DFT results

crystal, symmetry, system, functional, result
rutile SnO2, P42/mnm, "substitutional nitrogen on the oxygen site complexed with substitutional indium on the tin site (N_O–In_Sn), charge +3, C1 symmetry", HSE06 at r2SCAN's lattice, "interatomic distance d_N–O from the defect N, averaged over 2 adjacent O atoms 1.342 Å"
ferroelectric orthorhombic HfO2, -, "substitutional nitrogen on the oxygen site complexed with substitutional magnesium on the hafnium site (N_O–Mg_Hf), charge +2, at a 3-fold site of O, C1 symmetry", PBEsol at r2SCAN's lattice, "interatomic distance d_N–O from the defect N, averaged over 2 adjacent O atoms 1.358 Å"
monoclinic Ga2O3, -, "substitutional nitrogen on the oxygen site complexed with substitutional magnesium on the gallium site (N_O–Mg_Ga), charge +3, at a 6-fold site of Ga and a 3-fold site of O, C1 symmetry", DFT-r2SCAN, "interatomic distance d_N–O from the defect N, averaged over 2 adjacent O atoms 1.352 Å; net integrated spin magnetization 1 μB"
HfZrO4, Pc, "substitutional strontium on the hafnium site complexed with substitutional nitrogen on the oxygen site (Sr_Hf–N_O), polar orthorhombic phase, Hf and Zr in alternate (001) planes, charge +2, at a 3-fold site of O, C1 symmetry", DFT-r2SCAN, "interatomic distance d_N–O from the defect N, averaged over 2 adjacent O atoms 1.349 Å; net integrated spin magnetization 1 μB"